Relaxed structures from a DFT study of NH2 adsorbed on Mo(321) precovered with 14.4 NH per nm²

They can include metastable forms and reference structures, such as a clean host or a free molecule. Learned potentials proposed many of the starting structures, and made any amorphous part.

A slab (H18Mo66N17), relaxed in rev-vdW-DF2 with the first 30 atoms held:
101
Lattice="9.9571 0 0 -1.9914 11.1768 0 0 0 25" pbc="T T F"
Mo 0 0 6
Mo 7.966 1.863 6
Mo 5.974 3.726 6
Mo 3.983 5.588 6
Mo 1.991 7.451 6
Mo 0 9.314 6
Mo 2.987 0.532 6.841
Mo 0.996 2.395 6.841
Mo 8.961 4.258 6.841
Mo 6.97 6.121 6.841
Mo 4.978 7.983 6.841
Mo 2.987 9.846 6.841
Mo 5.974 1.065 7.683
Mo 3.983 2.927 7.683
Mo 1.991 4.79 7.683
Mo 0 6.653 7.683
Mo 7.966 8.516 7.683
Mo 5.974 10.379 7.683
Mo 8.961 1.597 8.525
Mo 6.97 3.46 8.525
Mo 4.978 5.322 8.525
Mo 2.987 7.185 8.525
Mo 0.996 9.048 8.525
Mo -0.996 10.911 8.525
Mo 3.983 0.266 9.366
Mo 1.991 2.129 9.366
Mo 0 3.992 9.366
Mo 7.966 5.854 9.366
Mo 5.974 7.717 9.366
Mo 3.983 9.58 9.366
Mo 6.955 0.821 10.182
Mo 4.965 2.678 10.192
Mo 2.969 4.54 10.183
Mo 0.974 6.399 10.188
Mo -1.015 8.265 10.187
Mo 6.957 10.134 10.18
Mo -0.001 1.326 11.036
Mo 7.952 3.192 11.05
Mo 3.973 6.914 11.041
Mo 1.981 8.777 11.038
Mo 0.003 10.638 11.043
Mo 5.961 5.058 11.052
Mo 4.985 0.032 11.898
Mo 2.984 1.893 11.899
Mo 0.988 3.756 11.917
Mo -0.999 5.622 11.915
Mo 6.973 7.491 11.912
Mo 4.984 9.358 11.883
Mo 8.066 0.524 12.776
Mo 6.056 2.363 12.792
Mo 4.045 4.205 12.808
Mo 2.068 6.068 12.805
Mo 0.071 7.932 12.808
Mo 8.055 9.806 12.786
Mo 1.006 1.18 13.62
Mo 8.97 3.047 13.607
Mo 6.946 4.902 13.624
Mo 4.953 6.797 13.621
Mo 2.956 8.627 13.602
Mo 0.975 10.485 13.619
N 7.178 1.532 14.332
N 5.276 3.52 14.3
N 3.373 5.452 14.269
N 1.368 7.298 14.271
N -0.63 9.164 14.274
N 7.277 10.958 14.268
Mo 3.777 11.142 14.421
Mo 5.747 9.316 14.485
Mo 3.72 1.879 14.555
Mo 1.747 3.729 14.638
Mo -0.243 5.586 14.616
Mo 7.727 7.46 14.612
N 2.294 0.521 15.111
N 0.287 2.379 15.094
N 8.243 4.237 15.089
N 6.25 6.13 15.096
N 4.269 8.033 15.095
N 2.321 9.863 15.084
H 7.448 1.911 15.25
H 5.297 3.767 15.297
H 3.323 5.48 15.297
H 1.334 7.342 15.299
H -0.682 9.228 15.3
H 7.391 11.074 15.284
N 2.994 3.043 15.994
N 0.977 4.908 16.017
N -1.03 6.777 15.996
N 6.881 8.712 15.985
H 2.028 0.313 16.082
N 5.069 1.081 16.085
H 0.049 2.178 16.073
H 8.038 4.058 16.08
H 6.008 5.929 16.074
H 4.036 7.81 16.07
H 2.097 9.642 16.062
H 5.672 1.78 16.53
H 4.57 0.589 16.83
H 6.56 8.405 16.912
H 2.946 2.963 17.016
H 0.996 4.952 17.041
H -1.018 6.82 17.02

A slab (H18Mo66N17), relaxed in rev-vdW-DF2 with the first 30 atoms held:
101
Lattice="9.9571 0 0 -1.9914 11.1768 0 0 0 25" pbc="T T F"
Mo 0 0 6
Mo 7.966 1.863 6
Mo 5.974 3.726 6
Mo 3.983 5.588 6
Mo 1.991 7.451 6
Mo 0 9.314 6
Mo 2.987 0.532 6.841
Mo 0.996 2.395 6.841
Mo 8.961 4.258 6.841
Mo 6.97 6.121 6.841
Mo 4.978 7.983 6.841
Mo 2.987 9.846 6.841
Mo 5.974 1.065 7.683
Mo 3.983 2.927 7.683
Mo 1.991 4.79 7.683
Mo 0 6.653 7.683
Mo 7.966 8.516 7.683
Mo 5.974 10.379 7.683
Mo 8.961 1.597 8.525
Mo 6.97 3.46 8.525
Mo 4.978 5.322 8.525
Mo 2.987 7.185 8.525
Mo 0.996 9.048 8.525
Mo -0.996 10.911 8.525
Mo 3.983 0.266 9.366
Mo 1.991 2.129 9.366
Mo 0 3.992 9.366
Mo 7.966 5.854 9.366
Mo 5.974 7.717 9.366
Mo 3.983 9.58 9.366
Mo 6.952 0.817 10.19
Mo 4.959 2.676 10.188
Mo 2.968 4.541 10.18
Mo 0.982 6.408 10.179
Mo -1.014 8.27 10.184
Mo 6.954 10.129 10.188
Mo -0.007 1.332 11.043
Mo 7.952 3.183 11.042
Mo 5.959 5.048 11.041
Mo 3.984 6.918 11.045
Mo 1.989 8.783 11.044
Mo -0.009 10.646 11.052
Mo 4.979 0.037 11.913
Mo 2.989 1.892 11.89
Mo 0.989 3.769 11.916
Mo -0.997 5.621 11.879
Mo 6.975 7.478 11.902
Mo 4.977 9.357 11.924
Mo 8.045 0.49 12.807
Mo 6.054 2.354 12.81
Mo 4.039 4.203 12.81
Mo 2.072 6.079 12.783
Mo 0.101 7.963 12.777
Mo 8.046 9.816 12.788
Mo 0.995 1.203 13.629
Mo 8.945 3.075 13.616
Mo 6.931 4.865 13.601
Mo 4.96 6.755 13.615
Mo 2.984 8.656 13.625
Mo 0.975 10.483 13.628
N 7.254 1.616 14.313
N 5.251 3.503 14.315
N 3.349 5.451 14.268
N 1.293 7.217 14.274
N -0.697 9.097 14.278
N 7.369 11.048 14.26
Mo 7.733 7.412 14.44
Mo 3.72 1.888 14.541
Mo -0.242 5.595 14.49
Mo 1.733 3.755 14.624
Mo 5.759 9.281 14.615
Mo 3.79 11.158 14.569
N 2.281 0.531 15.108
N 0.276 2.415 15.102
N 8.247 4.296 15.098
N 6.287 6.104 15.072
N 4.278 7.965 15.097
N 2.287 9.852 15.111
H 7.482 1.845 15.288
H 5.316 3.79 15.3
H 3.299 5.511 15.295
H 1.42 7.345 15.286
H -0.72 9.249 15.296
H 7.31 11.065 15.288
N 7.046 8.552 15.935
N 2.954 3.071 15.965
N 0.894 4.994 15.998
N 5.006 10.463 15.984
H 2.028 0.331 16.084
N 4.962 1.157 16.134
H 0.032 2.19 16.074
H 8.027 4.088 16.08
H 6.072 5.961 16.066
H 4.033 7.759 16.073
H 2.056 9.603 16.081
H 5.578 1.831 16.6
H 4.458 0.651 16.867
H 0.579 4.699 16.93
H 6.916 8.389 16.94
H 2.961 3.047 16.99
H 4.901 10.416 17.003

A slab (H18Mo66N17), relaxed in rev-vdW-DF2 with the first 30 atoms held:
101
Lattice="9.9571 0 0 -1.9914 11.1768 0 0 0 25" pbc="T T F"
Mo 0 0 6
Mo 7.966 1.863 6
Mo 5.974 3.726 6
Mo 3.983 5.588 6
Mo 1.991 7.451 6
Mo 0 9.314 6
Mo 2.987 0.532 6.841
Mo 0.996 2.395 6.841
Mo 8.961 4.258 6.841
Mo 6.97 6.121 6.841
Mo 4.978 7.983 6.841
Mo 2.987 9.846 6.841
Mo 5.974 1.065 7.683
Mo 3.983 2.927 7.683
Mo 1.991 4.79 7.683
Mo 0 6.653 7.683
Mo 7.966 8.516 7.683
Mo 5.974 10.379 7.683
Mo 8.961 1.597 8.525
Mo 6.97 3.46 8.525
Mo 4.978 5.322 8.525
Mo 2.987 7.185 8.525
Mo 0.996 9.048 8.525
Mo -0.996 10.911 8.525
Mo 3.983 0.266 9.366
Mo 1.991 2.129 9.366
Mo 0 3.992 9.366
Mo 7.966 5.854 9.366
Mo 5.974 7.717 9.366
Mo 3.983 9.58 9.366
Mo 6.956 0.821 10.173
Mo 4.96 2.684 10.182
Mo 2.969 4.537 10.191
Mo 0.977 6.404 10.188
Mo -1.014 8.264 10.189
Mo 6.952 10.132 10.184
Mo -0.002 1.323 11.046
Mo 7.959 3.196 11.045
Mo 3.973 6.923 11.049
Mo 1.987 8.772 11.038
Mo -0.014 10.635 11.038
Mo 5.966 5.06 11.052
Mo 4.977 0.036 11.877
Mo 2.982 1.889 11.911
Mo 0.992 3.763 11.917
Mo -0.997 5.623 11.919
Mo 6.976 7.494 11.914
Mo 4.981 9.35 11.884
Mo 8.037 0.486 12.788
Mo 6.065 2.37 12.773
Mo 4.065 4.231 12.789
Mo 2.071 6.073 12.806
Mo 0.079 7.937 12.809
Mo 8.045 9.81 12.812
Mo 0.983 1.165 13.614
Mo 8.951 3.024 13.615
Mo 6.951 4.926 13.631
Mo 4.96 6.784 13.63
Mo 2.986 8.668 13.632
Mo 0.97 10.47 13.598
N 7.265 1.647 14.269
N 5.285 3.515 14.272
N 3.366 5.444 14.27
N 1.392 7.313 14.266
N -0.696 9.087 14.309
N 7.214 10.932 14.324
Mo 5.719 0.015 14.483
Mo 3.74 1.84 14.459
Mo 5.708 9.359 14.53
Mo 1.766 3.704 14.607
Mo -0.226 5.561 14.616
Mo 7.77 7.437 14.57
N 2.305 0.52 15.076
N 0.293 2.368 15.098
N 8.248 4.233 15.088
N 6.265 6.137 15.112
N 4.279 8.009 15.119
N 2.278 9.9 15.106
H 9.311 0.096 15.287
H 7.354 1.75 15.289
H 5.263 3.65 15.293
H 3.323 5.47 15.298
H 1.337 7.339 15.294
H -0.506 9.275 15.301
N 3.07 2.973 15.951
N 0.997 4.872 15.995
N -0.986 6.754 15.986
N 4.879 10.606 15.966
H 2.086 0.361 16.067
H 0.057 2.186 16.081
H 8.021 4.031 16.07
H 6.032 5.897 16.084
H 4.016 7.777 16.086
N 6.934 8.625 16.12
H 2.046 9.676 16.081
H 7.528 9.321 16.582
H 4.519 10.202 16.84
H 2.856 2.744 16.929
H 6.431 8.122 16.857
H 1.018 4.9 17.02
H -1.047 6.745 17.01

A slab (H16Mo66N16), relaxed in rev-vdW-DF2 with the first 30 atoms held:
98
Lattice="9.9571 0 0 -1.9914 11.1768 0 0 0 25" pbc="T T F"
Mo 0 0 6
Mo 7.966 1.863 6
Mo 5.974 3.726 6
Mo 3.983 5.588 6
Mo 1.991 7.451 6
Mo 0 9.314 6
Mo 2.987 0.532 6.841
Mo 0.996 2.395 6.841
Mo 8.961 4.258 6.841
Mo 6.97 6.121 6.841
Mo 4.978 7.983 6.841
Mo 2.987 9.846 6.841
Mo 5.974 1.065 7.683
Mo 3.983 2.927 7.683
Mo 1.991 4.79 7.683
Mo 0 6.653 7.683
Mo 7.966 8.516 7.683
Mo 5.974 10.379 7.683
Mo 8.961 1.597 8.525
Mo 6.97 3.46 8.525
Mo 4.978 5.322 8.525
Mo 2.987 7.185 8.525
Mo 0.996 9.048 8.525
Mo -0.996 10.911 8.525
Mo 3.983 0.266 9.366
Mo 1.991 2.129 9.366
Mo 0 3.992 9.366
Mo 7.966 5.854 9.366
Mo 5.974 7.717 9.366
Mo 3.983 9.58 9.366
Mo 6.962 0.822 10.176
Mo 4.969 2.672 10.193
Mo 2.972 4.538 10.189
Mo 0.974 6.398 10.19
Mo -1.016 8.262 10.189
Mo 6.958 10.133 10.183
Mo 0.005 1.324 11.039
Mo 7.961 3.195 11.047
Mo 3.971 6.916 11.044
Mo 1.98 8.769 11.037
Mo 0.006 10.632 11.04
Mo 5.963 5.059 11.054
Mo 4.996 0.02 11.899
Mo 2.988 1.886 11.908
Mo 0.988 3.754 11.923
Mo -0.999 5.618 11.921
Mo 6.969 7.491 11.924
Mo 4.984 9.355 11.888
Mo 8.072 0.525 12.777
Mo 6.073 2.38 12.765
Mo 4.055 4.222 12.79
Mo 2.066 6.069 12.812
Mo 0.067 7.922 12.817
Mo 8.052 9.801 12.793
Mo 0.986 1.165 13.617
Mo 8.972 3.037 13.618
Mo 6.945 4.897 13.631
Mo 4.946 6.792 13.629
Mo 2.945 8.624 13.614
Mo 0.946 10.459 13.609
N 7.148 1.521 14.33
N 5.277 3.509 14.275
N 3.363 5.434 14.274
N 1.368 7.295 14.284
N -0.643 9.149 14.288
N 7.26 10.943 14.28
Mo 3.735 11.162 14.35
Mo 3.73 1.831 14.462
Mo 5.742 9.306 14.485
Mo 1.766 3.712 14.619
Mo -0.24 5.573 14.622
Mo 7.724 7.454 14.62
N 2.303 0.514 15.091
N 0.3 2.369 15.1
N 8.243 4.227 15.097
N 6.245 6.122 15.102
N 4.261 8.031 15.103
N 2.324 9.908 15.092
H 7.367 1.899 15.262
H 5.244 3.653 15.294
H 3.331 5.462 15.303
H 1.328 7.332 15.313
H -0.689 9.219 15.314
H 7.385 11.072 15.293
N 3.071 2.96 15.96
N 0.992 4.879 16.005
N -1.031 6.76 16.001
N 6.864 8.702 15.993
H 2.061 0.343 16.074
H 0.051 2.175 16.078
H 8.034 4.042 16.086
H 5.998 5.908 16.076
H 4.034 7.807 16.08
H 2.089 9.721 16.072
H 2.798 2.676 16.91
H 6.515 8.371 16.901
H 1.005 4.892 17.031
H -1.026 6.801 17.025
